## amorphous In-Ga oxide (In:Ga = 1:2), O atom (neighbours Ga at 1.81 Å (which has 4 O), Ga at 1.87 Å (4 O), In at 2.20 Å (6 O)), defect-free, quenched sample 6
r2SCAN results
remark: not checked against measurements; a learned potential made the glass
initial-state O 1s binding-energy shift (relative to its element's mean in the defect-free film): 0.09 eV

## a-InGaZnO (In:Ga:Zn = 10:1:1), O atom (bonded to 3 In; to 2 In and 1 Ga without the defect; 3.82 Å from the defect) at interstitial H (charge +1; as a hydroxyl; nearest metals In at 2.5 Å, In at 2.6 Å, In at 2.6 Å, In at 2.8 Å and In at 3.1 Å)
r2SCAN results
remark: not checked against measurements; a learned potential made the glass; includes a lasting rearrangement of the glass; without the cell's charged background, about 0.2 eV higher per unit of positive charge; with the core hole its sign may differ
initial-state O 1s binding-energy shift (relative to its element's mean in the defect-free film): -0.63 eV
initial-state O 1s binding-energy shift (relative to the same atom without the defect): -0.57 eV

## non-crystalline In2O3, O atom (neighbours In at 2.08 Å (which has 5 O), In at 2.16 Å (6 O), In at 2.20 Å (4 O), In at 2.24 Å (5 O); 2.52 Å from the defect) at interstitial H (charge -1; as H on metal; nearest metals In at 1.9 Å, In at 2.0 Å, In at 2.9 Å, In at 3.3 Å and In at 3.4 Å)
r2SCAN results
remark: not checked against measurements; a learned potential made the glass; the structure isn't a minimum in HSE06; usually not the lowest form at this charge; without the cell's charged background, about 0.2 eV higher per unit of positive charge; with the core hole its sign may differ
initial-state O 1s binding-energy shift (relative to its element's mean in the defect-free film): 0.16 eV
initial-state O 1s binding-energy shift (relative to the same atom without the defect): -0.57 eV

## InGaZnO4 quenched into the amorphous state at 270 K ps⁻¹, O atom (bonded to 1 In, 1 Ga and 1 Zn; 2.76 Å from the defect) at an O vacancy with one H 3.6 Å away (charge -1; as H on metal; the missing O was bonded to 2 In and 1 Ga; the metals nearest to the vacant site are Zn at 1.5 Å, In at 1.9 Å, Zn at 2.1 Å, Zn at 2.6 Å and Ga at 3.0 Å)
r2SCAN results
remark: not checked against measurements; a learned potential made the glass; metals trap two of the electrons, and in HSE06 such forms are almost never as stable as charge +1; includes a lasting rearrangement of the glass; without the cell's charged background, about 0.2 eV higher per unit of positive charge; with the core hole its sign may differ
initial-state O 1s binding-energy shift (relative to its element's mean in the defect-free film): 0.07 eV
initial-state O 1s binding-energy shift (relative to the same atom without the defect): -0.18 eV

## a-InGaZnO (In:Ga:Zn = 2:1:2), O atom (bonded to 2 In, 1 Ga and 1 Zn; 3.84 Å from the defect) at an O vacancy (charge 0; the missing O was bonded to 2 In and 1 Zn; nearest metals In at 1.9 Å, Zn at 2.3 Å, Zn at 2.6 Å, In at 2.7 Å and Zn at 3.2 Å)
r2SCAN results
remark: not checked against measurements; a learned potential made the glass; it may ionize in a larger cell; with the core hole its sign may differ
initial-state O 1s binding-energy shift (relative to its element's mean in the defect-free film): 0.30 eV
initial-state O 1s binding-energy shift (relative to the same atom without the defect): -0.18 eV

## a-InGaZnO (In:Ga:Zn = 2:3:1), O atom (bonded to 1 In and 2 Ga; 3.59 Å from the defect) at an O vacancy (charge +2; the missing O was bonded to 2 In, 1 Ga and 1 Zn; nearest metals In at 2.3 Å, Zn at 2.3 Å, In at 2.9 Å, Ga at 2.9 Å and Ga at 3.4 Å)
r2SCAN results
remark: not checked against measurements; a learned potential made the glass; without the cell's charged background, about 0.2 eV higher per unit of positive charge; with the core hole its sign may differ
initial-state O 1s binding-energy shift (relative to its element's mean in the defect-free film): 0.04 eV
initial-state O 1s binding-energy shift (relative to the same atom without the defect): -0.23 eV

## a-InGaZnO (In:Ga:Zn = 4:1:1), O atom (bonded to 3 In; 3.14 Å from the defect) at interstitial H (charge -1; as a hydroxyl; nearest metals Zn at 2.3 Å, In at 2.6 Å, In at 2.6 Å, Zn at 2.9 Å and In at 3.0 Å)
r2SCAN results
remark: not checked against measurements; a learned potential made the glass; it may ionize in a larger cell; metals trap two of the electrons, and in HSE06 such forms are almost never as stable as charge +1; without the cell's charged background, about 0.2 eV higher per unit of positive charge; with the core hole its sign may differ
initial-state O 1s binding-energy shift (relative to its element's mean in the defect-free film): -0.12 eV
initial-state O 1s binding-energy shift (relative to the same atom without the defect): -0.04 eV

## a-InGaZnO (In:Ga:Zn = 5:1:6), O atom (bonded to 1 In and 3 Zn; 3.48 Å from the defect) at an O vacancy (charge +2; the missing O was bonded to 1 In, 1 Ga and 2 Zn; nearest metals Zn at 1.9 Å, Zn at 2.2 Å, Ga at 2.4 Å, In at 2.6 Å and Zn at 3.1 Å)
r2SCAN results
remark: not checked against measurements; a learned potential made the glass; without the cell's charged background, about 0.2 eV higher per unit of positive charge; with the core hole its sign may differ
initial-state O 1s binding-energy shift (relative to its element's mean in the defect-free film): -0.01 eV
initial-state O 1s binding-energy shift (relative to the same atom without the defect): -0.13 eV

## amorphous In-Ga-Zn oxide (In:Ga:Zn = 1:3:6), O atom (bonded to 2 In and 2 Zn; 2.93 Å from the defect) at an O vacancy (charge +2; the missing O was bonded to 3 In and 1 Zn; nearest metals Zn at 2.4 Å, In at 2.4 Å, In at 2.5 Å, In at 2.7 Å and In at 2.9 Å)
r2SCAN results
remark: not checked against measurements; a learned potential made the glass; includes a lasting rearrangement of the glass; without the cell's charged background, about 0.2 eV higher per unit of positive charge; with the core hole its sign may differ
initial-state O 1s binding-energy shift (relative to its element's mean in the defect-free film): 0.66 eV
initial-state O 1s binding-energy shift (relative to the same atom without the defect): 0.23 eV

## non-crystalline In-Ga oxide of metal composition In:Ga = 3:1, O atom (bonded to 4 In; to 3 In and 1 Ga without the defect; 3.54 Å from the defect) at interstitial H (charge -1; as a hydroxyl; nearest metals Ga at 2.3 Å, In at 2.4 Å, Ga at 2.6 Å, In at 2.6 Å and In at 3.4 Å)
r2SCAN results
remark: not checked against measurements; a learned potential made the glass; it may ionize in a larger cell; metals trap two of the electrons, and in HSE06 such forms are almost never as stable as charge +1; without the cell's charged background, about 0.2 eV higher per unit of positive charge; with the core hole its sign may differ
initial-state O 1s binding-energy shift (relative to its element's mean in the defect-free film): -0.11 eV
initial-state O 1s binding-energy shift (relative to the same atom without the defect): -0.09 eV

## amorphous Ga-Zn oxide (Ga:Zn = 2:1), O atom (bonded to 3 Ga; 3.06 Å from the defect) at interstitial H (charge -1; as a hydroxyl; nearest metals Ga at 2.5 Å, Zn at 2.5 Å, Zn at 2.5 Å, Zn at 2.6 Å and Ga at 2.7 Å)
r2SCAN results
remark: not checked against measurements; a learned potential made the glass; metals trap two of the electrons; includes a lasting rearrangement of the glass; without the cell's charged background, about 0.2 eV higher per unit of positive charge; with the core hole its sign may differ
initial-state O 1s binding-energy shift (relative to its element's mean in the defect-free film): -0.13 eV
initial-state O 1s binding-energy shift (relative to the same atom without the defect): -0.14 eV

## non-crystalline Ga-Zn oxide of metal composition Ga:Zn = 5:1, O atom (bonded to 2 Ga and 2 Zn; 3.82 Å from the defect) at interstitial H (charge +1; as a hydroxyl; nearest metals Ga at 2.3 Å, Zn at 2.3 Å, Ga at 2.7 Å, Ga at 3.0 Å and Ga at 3.6 Å)
r2SCAN results
remark: not checked against measurements; a learned potential made the glass; without the cell's charged background, about 0.2 eV higher per unit of positive charge; with the core hole its sign may differ
initial-state O 1s binding-energy shift (relative to its element's mean in the defect-free film): 0.31 eV
initial-state O 1s binding-energy shift (relative to the same atom without the defect): -0.14 eV

## a-InGaZnO (In:Ga:Zn = 5:1:3), O atom (bonded to 2 In and 1 Ga; 2.68 Å from the defect) at interstitial H (charge -1; as a hydroxyl; nearest metals Zn at 2.6 Å, In at 2.6 Å, Ga at 2.6 Å, Zn at 2.6 Å and Ga at 2.7 Å)
r2SCAN results
remark: not checked against measurements; a learned potential made the glass; it may ionize in a larger cell; metals trap two of the electrons, and in HSE06 such forms are almost never as stable as charge +1; includes a lasting rearrangement of the glass; without the cell's charged background, about 0.2 eV higher per unit of positive charge; with the core hole its sign may differ
initial-state O 1s binding-energy shift (relative to its element's mean in the defect-free film): -0.47 eV
initial-state O 1s binding-energy shift (relative to the same atom without the defect): -0.64 eV

## amorphous In-Zn oxide (In:Zn = 1:1), O atom (bonded to 1 In and 2 Zn; 2.84 Å from the defect) at an O vacancy holding one H (charge +1; as H on metal; the missing O was bonded to 1 In and 3 Zn; nearest metals In at 1.8 Å, Zn at 2.1 Å, Zn at 2.3 Å, Zn at 3.1 Å and Zn at 3.3 Å)
r2SCAN results
remark: not checked against measurements; a learned potential made the glass; includes a lasting rearrangement of the glass; without the cell's charged background, about 0.2 eV higher per unit of positive charge; with the core hole its sign may differ
initial-state O 1s binding-energy shift (relative to its element's mean in the defect-free film): -0.36 eV
initial-state O 1s binding-energy shift (relative to the same atom without the defect): 0.01 eV

## amorphous In-Zn oxide (In:Zn = 1:2), O atom (bonded to 1 In and 3 Zn; to 2 In and 2 Zn without the defect; 1.51 Å from the defect) at an O vacancy (charge +2; the missing O was bonded to 1 In and 3 Zn; nearest metals Zn at 1.9 Å, Zn at 2.3 Å, In at 2.3 Å, Zn at 2.6 Å and Zn at 2.9 Å)
r2SCAN results
remark: not checked against measurements; a learned potential made the glass; without the cell's charged background, about 0.2 eV higher per unit of positive charge; with the core hole its sign may differ
initial-state O 1s binding-energy shift (relative to its element's mean in the defect-free film): 0.23 eV
initial-state O 1s binding-energy shift (relative to the same atom without the defect): 0.57 eV

## amorphous In-Zn oxide (In:Zn = 5:1), O atom (bonded to 3 In; 1.57 Å from the defect) at interstitial H (charge +1; as a hydroxyl; nearest metals In at 2.6 Å, In at 2.7 Å, In at 2.8 Å, In at 2.9 Å and In at 3.0 Å)
r2SCAN results
remark: not checked against measurements; a learned potential made the glass; without the cell's charged background, about 0.2 eV higher per unit of positive charge; with the core hole its sign may differ
initial-state O 1s binding-energy shift (relative to its element's mean in the defect-free film): 0.17 eV
initial-state O 1s binding-energy shift (relative to the same atom without the defect): 0.34 eV

## amorphous Ga2O3, O atom (bonded to 3 Ga; 2.71 Å from the defect) at an O vacancy (charge 0; the missing O was bonded to 3 Ga; nearest metals Ga at 1.4 Å, Ga at 1.6 Å, Ga at 2.3 Å, Ga at 3.1 Å and Ga at 3.6 Å)
r2SCAN results
remark: not checked against measurements; a learned potential made the glass; with the core hole its sign may differ
initial-state O 1s binding-energy shift (relative to its element's mean in the defect-free film): 0.60 eV
initial-state O 1s binding-energy shift (relative to the same atom without the defect): 0.34 eV

## amorphous Ga-Zn oxide (Ga:Zn = 1:5), O atom (neighbours Ga at 1.81 Å (which has 4 O), Zn at 1.95 Å (4 O), Zn at 1.95 Å (4 O); 3.22 Å from the defect) at an O vacancy (charge 0; the missing O was bonded to 1 Ga and 3 Zn; nearest metals Zn at 1.4 Å, Zn at 1.8 Å, Zn at 1.9 Å, Ga at 3.0 Å and Zn at 3.4 Å)
r2SCAN results
remark: not checked against measurements; a learned potential made the glass; includes a lasting rearrangement of the glass; with the core hole its sign may differ
initial-state O 1s binding-energy shift (relative to its element's mean in the defect-free film): -0.48 eV
initial-state O 1s binding-energy shift (relative to the same atom without the defect): -0.82 eV

## non-crystalline In-Zn oxide of metal composition In:Zn = 2:1, O atom (bonded to 2 In and 1 Zn; to 3 In and 1 Zn without the defect; 2.86 Å from the defect) at interstitial H (charge -1; as H on metal; nearest metals In at 1.8 Å, In at 1.9 Å, Zn at 2.9 Å, In at 3.0 Å and In at 3.2 Å)
r2SCAN results
remark: not checked against measurements; a learned potential made the glass; usually not the lowest form at this charge; without the cell's charged background, about 0.2 eV higher per unit of positive charge; with the core hole its sign may differ
initial-state O 1s binding-energy shift (relative to its element's mean in the defect-free film): 0.06 eV
initial-state O 1s binding-energy shift (relative to the same atom without the defect): -0.04 eV

## amorphous In-Ga oxide (In:Ga = 1:1), O atom (bonded to 1 In and 2 Ga; 2.01 Å from the defect) at an O vacancy holding two H (charge 0; as two H on metals; the missing O was bonded to 3 Ga; nearest metals Ga at 1.6 Å, Ga at 2.1 Å, Ga at 2.4 Å, In at 3.3 Å and Ga at 3.4 Å)
r2SCAN results
remark: not checked against measurements; a learned potential made the glass; includes a lasting rearrangement of the glass; with the core hole its sign may differ
initial-state O 1s binding-energy shift (relative to its element's mean in the defect-free film): -0.05 eV
initial-state O 1s binding-energy shift (relative to the same atom without the defect): 0.28 eV

## amorphous In-Ga oxide (In:Ga = 2:1), O atom (bonded to 4 In; 3.34 Å from the defect) at an O vacancy (charge 0; the missing O was bonded to 4 In; nearest metals In at 1.8 Å, In at 2.1 Å, In at 2.3 Å, In at 2.7 Å and Ga at 3.7 Å)
r2SCAN results
remark: not checked against measurements; a learned potential made the glass; with the core hole its sign may differ
initial-state O 1s binding-energy shift (relative to its element's mean in the defect-free film): -0.23 eV
initial-state O 1s binding-energy shift (relative to the same atom without the defect): -0.21 eV

## a-InGaZnO (In:Ga:Zn = 1:4:1), O atom (bonded to 3 Ga; 2.74 Å from the defect) at an O vacancy (charge 0; the missing O was bonded to 2 Ga and 1 Zn; nearest metals Zn at 1.3 Å, Ga at 1.5 Å, Ga at 2.9 Å, Ga at 3.2 Å and Ga at 3.3 Å)
r2SCAN results
remark: not checked against measurements; a learned potential made the glass; with the core hole its sign may differ
initial-state O 1s binding-energy shift (relative to its element's mean in the defect-free film): 0.59 eV
initial-state O 1s binding-energy shift (relative to the same atom without the defect): -0.23 eV

## non-crystalline In-Ga oxide of metal composition In:Ga = 1:5, O atom (bonded to 3 Ga; 3.14 Å from the defect) at an O vacancy holding one H (charge -1; as H on metal; the missing O was bonded to 1 In and 2 Ga; nearest metals Ga at 1.7 Å, In at 1.9 Å, Ga at 2.1 Å, Ga at 3.1 Å and Ga at 3.6 Å)
r2SCAN results
remark: not checked against measurements; a learned potential made the glass; metals trap two of the electrons, and in HSE06 such forms are almost never as stable as charge +1; without the cell's charged background, about 0.2 eV higher per unit of positive charge; with the core hole its sign may differ
initial-state O 1s binding-energy shift (relative to its element's mean in the defect-free film): 0.14 eV
initial-state O 1s binding-energy shift (relative to the same atom without the defect): 0.08 eV

## a-InGaZnO (In:Ga:Zn = 2:1:3), O atom (neighbours Zn at 1.94 Å (which has 4 O), Ga at 1.96 Å (5 O), Zn at 2.03 Å (4 O), Zn at 2.06 Å (5 O); 3.04 Å from the defect) at an O vacancy holding one H (charge +1; as H on metal; the missing O was bonded to 1 In and 2 Zn; nearest metals Zn at 1.8 Å, In at 2.0 Å, Zn at 2.6 Å, Zn at 3.4 Å and Zn at 3.4 Å)
r2SCAN results
remark: not checked against measurements; a learned potential made the glass; without the cell's charged background, about 0.2 eV higher per unit of positive charge; with the core hole its sign may differ
initial-state O 1s binding-energy shift (relative to its element's mean in the defect-free film): 0.78 eV
initial-state O 1s binding-energy shift (relative to the same atom without the defect): 0.27 eV

## non-crystalline Ga-Zn oxide of metal composition Ga:Zn = 1:1, O atom (bonded to 2 Ga and 1 Zn; 3.03 Å from the defect) at interstitial H (charge -1; as H on metal; nearest metals Zn at 1.6 Å, Zn at 1.6 Å, Ga at 2.7 Å, Ga at 3.0 Å and Ga at 3.4 Å)
r2SCAN results
remark: not checked against measurements; a learned potential made the glass; usually not the lowest form at this charge; includes a lasting rearrangement of the glass; without the cell's charged background, about 0.2 eV higher per unit of positive charge; with the core hole its sign may differ
initial-state O 1s binding-energy shift (relative to its element's mean in the defect-free film): -0.12 eV
initial-state O 1s binding-energy shift (relative to the same atom without the defect): 0.03 eV

## non-crystalline In-Zn oxide of metal composition In:Zn = 1:3, O atom (bonded to 2 In and 2 Zn; 3.21 Å from the defect) at an O vacancy holding one H (charge -1; as H on metal; the missing O was bonded to 1 In and 3 Zn; nearest metals Zn at 1.9 Å, Zn at 2.1 Å, Zn at 2.1 Å, In at 2.2 Å and Zn at 3.1 Å)
r2SCAN results
remark: not checked against measurements; a learned potential made the glass; it may ionize in a larger cell; metals trap two of the electrons, and in HSE06 such forms are almost never as stable as charge +1; without the cell's charged background, about 0.2 eV higher per unit of positive charge; with the core hole its sign may differ
initial-state O 1s binding-energy shift (relative to its element's mean in the defect-free film): -0.13 eV
initial-state O 1s binding-energy shift (relative to the same atom without the defect): 0.01 eV

## a-InGaZnO (In:Ga:Zn = 1:3:2), O atom (bonded to 1 In, 1 Ga and 1 Zn; 3.15 Å from the defect) at an O vacancy (charge 0; the missing O was bonded to 2 In, 1 Ga and 1 Zn; nearest metals In at 1.8 Å, Zn at 1.9 Å, In at 2.3 Å, Zn at 3.2 Å and Ga at 3.2 Å)
r2SCAN results
remark: not checked against measurements; a learned potential made the glass; includes a lasting rearrangement of the glass; with the core hole its sign may differ
initial-state O 1s binding-energy shift (relative to its element's mean in the defect-free film): -0.30 eV
initial-state O 1s binding-energy shift (relative to the same atom without the defect): 0.05 eV

## a-InGaZnO (In:Ga:Zn = 3:1:2), O atom (bonded to 2 Ga and 2 Zn; 3.19 Å from the defect) at an O vacancy holding two H (charge 0; as two H on metals; the missing O was bonded to 2 In, 1 Ga and 1 Zn; nearest metals In at 2.0 Å, In at 2.2 Å, Ga at 2.3 Å, Zn at 2.8 Å and Ga at 3.3 Å)
r2SCAN results
remark: not checked against measurements; a learned potential made the glass; includes a lasting rearrangement of the glass; with the core hole its sign may differ
initial-state O 1s binding-energy shift (relative to its element's mean in the defect-free film): 0.42 eV
initial-state O 1s binding-energy shift (relative to the same atom without the defect): -0.02 eV

## amorphous In-Ga-Zn oxide (In:Ga:Zn = 1:1:4), O atom (bonded to 1 Ga and 2 Zn; 2.66 Å from the defect) at an O vacancy holding two H (charge +2; as one H on metal and a hydroxyl; the missing O was bonded to 2 In and 2 Zn; nearest metals In at 1.9 Å, Zn at 2.1 Å, Zn at 2.2 Å, Ga at 3.1 Å and In at 3.2 Å)
r2SCAN results
remark: not checked against measurements; a learned potential made the glass; without the cell's charged background, about 0.2 eV higher per unit of positive charge; with the core hole its sign may differ
initial-state O 1s binding-energy shift (relative to its element's mean in the defect-free film): -0.10 eV
initial-state O 1s binding-energy shift (relative to the same atom without the defect): 0.13 eV